Simulation summary

formula, space group, system, functional, remark, result
Ti5Ge, "Cmmm, orthorhombic", "(010) face, film thickness 12.7 Å", LDA+SOC, -, density of states within about 0.2 eV of the Fermi level 1.556 states/eV per atom
MgHfZrAg, P4mm, -, HSE06, -, density of states within about 0.2 eV of the Fermi level 0.279 states/eV per atom; mean Fermi velocity 6.471 10⁵ m/s
CrPd3Cu3, -, "(0001)-oriented film, thickness ≈ 11 Å, indices referred to the ordered cell, Mn substituted for the outermost Cr", HISS, -, density of states within about 0.2 eV of the Fermi level 0.250 states/eV per atom; spin polarisation near the Fermi level 22.53 %; largest spin moment on one atom 4.503 μB
K2N2Cl, -, "(010) film, about 8 Å thick (on the ordered crystal's own axes)", PBEsol, -, density of states within about 0.2 eV of the Fermi level 0.629 states/eV per atom
AuAg4, -, "(110)-oriented film, film thickness ~9 Å, {210}-oriented with respect to the parent cubic axes, In in place of the outermost Ag", r2SCAN, doubtful, density of states within about 0.2 eV of the Fermi level 0.348 states/eV per atom
BaFeP, "P4/nmm, tetragonal", "(100) face, film thickness 17.1 Å", r2SCAN, -, density of states within about 0.2 eV of the Fermi level 0.786 states/eV per atom
Y3MnAl3Si2, "P-62m, hexagonal", "(10-10) face, film thickness 5.9 Å", HSE06, not the ground state, density of states within about 0.2 eV of the Fermi level 0.267 states/eV per atom; spin polarisation near the Fermi level -45.84 %; largest spin moment on one atom 3.940 μB
CaMgCu, "P-62m, hexagonal", "(10-10) face, film thickness 6.5 Å", r2SCAN, -, density of states within about 0.2 eV of the Fermi level 0.583 states/eV per atom
Nb3MoRu2, -, "(010) film, about 13 Å thick ({110} on the underlying cubic axes)", LDA, -, density of states within about 0.2 eV of the Fermi level 0.815 states/eV per atom
Ca2GaSi, "Amm2, orthorhombic", -, HSE06, -, density of states within about 0.2 eV of the Fermi level 0.213 states/eV per atom; mean Fermi velocity 6.014 10⁵ m/s
Sc3Pd2Zn, "P4/mmm, tetragonal", "(110) face, film thickness 7.0 Å", r²SCAN+SOC, doubtful, density of states within about 0.2 eV of the Fermi level 0.703 states/eV per atom
ZrTiGe, I4/mmm, -, r²SCAN+SOC, -, density of states within about 0.2 eV of the Fermi level 0.939 states/eV per atom
V2MoMn, F-43m, "(110) surface, 10.4 Å film", r2SCAN, -, density of states within about 0.2 eV of the Fermi level 0.911 states/eV per atom
LaRuSi2, P21/m, "(010) surface, 8.2 Å film", HSE06, -, density of states within about 0.2 eV of the Fermi level 0.320 states/eV per atom
Sr4Mg3Zn2, "C2/m, monoclinic", "(110) face, film thickness 8.5 Å", HSE06, -, density of states within about 0.2 eV of the Fermi level 0.804 states/eV per atom
Nb2Ru, -, "(001)-oriented film, thickness ≈ 10 Å", MS0, -, density of states within about 0.2 eV of the Fermi level 1.482 states/eV per atom